rSCAN predicts that TaNiAl2 (I-4m2) (+2% uniaxial deformation along [110]) has an electronic DOS in a window of about ±0.2 eV centered on the Fermi energy of 0.719 states/eV per atom and an average Fermi velocity of 3.306 10⁵ m/s. PBEsol gives an atomically thin sheet of ZrSeTe (keeping the TiSeTe lattice) an electronic DOS in a window of about ±0.2 eV centered on the Fermi energy of 0.397 states/eV per atom.